Computed values

r²SCAN+rVV10 predicts that C14H12Cl2OS (P1) has an effective mass of holes at an angle of 26° to [1−10] of 10 mₑ, a hole effective mass mh* at 14° from [010] of 14 mₑ and a mh* (12° from c*) of 29 mₑ.
r²SCAN+U gives PbNiMo2O8 (P-3m1) an effective hole mass parallel to the ab plane of 4.3 mₑ and an effective hole mass along the crystallographic c axis of 6.6 mₑ.
r²SCAN+rVV10 gives Cs2AuHCl6 (I4/mmm) an effective hole mass parallel to the ab plane of 4.5 mₑ and an effective hole mass along the crystallographic c axis of 0.71 mₑ.
DFT (r2SCAN) gives NaLiGeF6 (P312) an effective hole mass parallel to the ab plane of 39 mₑ and an effective hole mass along the crystallographic c axis of 23 mₑ.
r²SCAN+rVV10 predicts that Sr2(CN2)I2 (C2/m) has an effective mass of holes at an angle of 3° to [10−1] of 0.86 mₑ, a b-axis hole mass mh,b of 0.91 mₑ and an effective mass of holes at an angle of 9° to [101] of 3.3 mₑ.
DFT (r2SCAN) gives LaGaO3 (lanthanum gallate) (I4/mcm) an effective hole mass parallel to the ab plane of 1.7 mₑ and an effective hole mass along the crystallographic c axis of 1.0 mₑ.
DFT (r2SCAN) gives CuCd(SeO3)2 (P21/c) a b-axis hole mass mh,b of 7.1 mₑ and an effective hole mass along the crystallographic c axis of 7.4 mₑ.
r²SCAN+rVV10 gives GaOCl (gallium oxychloride) (Pmmn) a b-axis hole mass mh,b of 1.2 mₑ, an a-axis hole effective mass of 1.6 mₑ and an effective hole mass along the crystallographic c axis of 7.0 mₑ.
r²SCAN+U gives Mn(PO4)(OH) (P-1) a mh* (13° from a*) of 2.0 mₑ, an effective mass of holes at an angle of 28° to [011] of 3.4 mₑ and an effective mass of holes at an angle of 11° to [01−1] of 17 mₑ.
DFT (r2SCAN) gives SrZrV2O8 (strontium zirconium vanadium oxide) (C2/m) a b-axis hole mass mh,b of 1.3 mₑ, an effective mass of holes at an angle of 10° to [10−1] of 2.5 mₑ and an effective mass of holes in the [101] direction of 8.9 mₑ.
r²SCAN+U gives Fe2(PO4)Cl (C2/c) a b-axis hole mass mh,b of 22 mₑ and a hole effective mass at 14° from the a axis of 46 mₑ.
DFT (r2SCAN) gives BaVO3Cl (Pnma) a b-axis hole mass mh,b of 1.3 mₑ and an effective hole mass along the crystallographic c axis of 16 mₑ.